Simulation summary

Formula; Symmetry; System; Method; Volume [Å³ per atom]
Fe6CoPt; P4/mmm, no. 123; uniaxial strain ∥ [110]: -3%; EAM (force field); 11.4
Cs3Tl2Cl5; P4/mmm, no. 123; -; DFT-PBE; 34.0